* Ba3MgGe2 (Pn-3m): DFT (r2SCAN) (remark: doubtful: the cell and its end members may not have kept one structure) mixing energy relative to Mg2Ge and Ba2Ge in the Fm-3m structure 163.9 meV per atom